First-principles data

compound; space group; system; theory; remark; result
α-Al2O3; R-3c; Hf on Al's site next to a vacancy of O, in its lowest form at each charge; r2SCAN; not checked against measurements; relaxation volume of the defect with charge 0 7.5 Å^3
m-HfO2; -; C-Nb pair (C_O–Nb_Hf), global-minimum configuration found for each charge state; HSE06; not checked against measurements; "relaxation volume of the defect with charge -2, electron chemical potential at the VBM 5.6 Å^3; relaxation volume for q = -2, EF at the CBM 5.5 Å^3"
α-quartz SiO2; P3221; Hf on Si's site next to interstitial Cu, in its lowest form at each charge; r2SCAN; not checked against measurements; "relaxation volume of the defect with charge +2, electron chemical potential at the VBM 16.2 Å^3; relaxation volume for q = +2, EF at the CBM 46.0 Å^3"
cubic Si; Fd-3m, no. 227; O substituting for Si at an extrinsic stacking fault (ESF) on (111), in the q = 0 charge state; r²SCAN (VASP); -; relaxation volume far from the fault -11.9 Å^3
4H-SiC; -; Al-C pair (Al_Si–C_i), global-minimum configuration found for each charge state; DD-r²SCAN; not checked against measurements; "relaxation volume of the defect with charge +1, electron chemical potential at the VBM 13.9 Å^3; relaxation volume for q = +1, EF at the CBM 14.4 Å^3; dE_f/dε_∥ ((001) biaxial strain, tension positive, charge state +1, EF = E_VBM) -319 meV/%; lowest slope of formation energy vs. tensile strain among defect orientations, uniaxial stress along [100], charge +1, Fermi level at the valence band maximum -132 meV/%; maximum strain derivative of the defect formation energy over orientations, uniaxial tension along [100], charge state +1, Fermi level at the VBM -125 meV/%"
wurtzite ZnO; P63mc, no. 186; N-Na pair (N_O–Na_Zn), global-minimum configuration found for each charge state; HSE06; not checked against measurements; "relaxation volume of the defect with charge -1, electron chemical potential at the VBM 6.7 Å^3; relaxation volume for q = -1, EF at the CBM 4.1 Å^3; dE_f/dε_∥ ((001) biaxial strain, tension positive, charge state -1, EF = E_VBM) -90 meV/%; rate of change of formation energy with axial tensile strain, stress applied along [100] only, charge -1, electron chemical potential at the valence band maximum -25 meV/%"
sphalerite (ZnS); -; Ag-vacancy pair (Ag_Zn–V_Zn), global-minimum configuration found for each charge state; HSEsol; not checked against measurements; "relaxation volume of the defect with charge -2, electron chemical potential at the VBM -2.9 Å^3; relaxation volume for q = -2, EF at the CBM -21.6 Å^3; lowest (most negative or least positive) strain derivative of the formation energy among defect orientations, (001) biaxial tension, charge state -2, Fermi level at the valence band maximum -1 meV/%; upper bound over defect orientations of the formation energy change per unit tensile biaxial strain in the (001) plane, charge -2, Fermi level at VBM 38 meV/%; lowest slope of formation energy vs. tensile strain among defect orientations, uniaxial stress along [110], charge -2, Fermi level at the valence band maximum -4 meV/%; maximum strain derivative of the defect formation energy over orientations, uniaxial tension along [110], charge state -2, Fermi level at the VBM 43 meV/%"
ordered Hf0.5Zr0.5O2; Pc, no. 7; Al-Y pair (Al_Zr–Y_Hf), alloy with ordered site occupancies, energetically preferred defect structure taken separately for each charge; DD-r²SCAN; not checked against measurements; "relaxation volume of the defect with charge -2, electron chemical potential at the VBM 4.5 Å^3; relaxation volume for q = -2, EF at the CBM 0.2 Å^3; dE_f/dε_∥ ((001) biaxial strain, tension positive, charge state -2, EF = E_VBM) -34 meV/%; rate of change of formation energy with axial tensile strain, stress applied along [100] only, charge -2, electron chemical potential at the valence band maximum 20 meV/%"
beta-Ga2O3; C2/m; Ca on Ga's site next to interstitial H, in its lowest form at each charge; HSEsol; not checked against measurements; "relaxation volume of the defect with charge 0 12.7 Å^3; slope of the defect formation energy versus biaxial strain in the (001) plane (tensile positive) for charge state 0 -256 meV/%; ∂E_form/∂ε for [100] uniaxial loading with free lateral relaxation, tensile strain positive, charge 0 -82 meV/%"
tetragonal GeO2; -; Pt interstitial, in the lowest-energy configuration along its migration path; HSE06; not checked against measurements; "relaxation volume of the defect with charge +2, electron chemical potential at the VBM 23.8 Å^3; relaxation volume for q = +2, EF at the CBM 40.7 Å^3"
hexagonal La2O3; P-3m1, no. 164; Hf-vacancy pair (Hf_La–V_O), global-minimum configuration found for each charge state; DD-r²SCAN; not checked against measurements; "relaxation volume of the defect with charge +2, electron chemical potential at the VBM -8.2 Å^3; relaxation volume for q = +2, EF at the CBM -7.3 Å^3"
hexagonal GaN; -; Fe-Sn pair (Fe_Ga–Sn_Ga), global-minimum configuration found for each charge state; r2SCAN; not checked against measurements; "relaxation volume of the defect with charge +1, electron chemical potential at the VBM 8.0 Å^3; relaxation volume for q = +1, EF at the CBM 13.7 Å^3; dE_f/dε_∥ ((001) biaxial strain, tension positive, charge state +1, EF = E_VBM) -188 meV/%; lowest slope of formation energy vs. tensile strain among defect orientations, uniaxial stress along [100], charge +1, Fermi level at the valence band maximum -64 meV/%; maximum strain derivative of the defect formation energy over orientations, uniaxial tension along [100], charge state +1, Fermi level at the VBM -63 meV/%"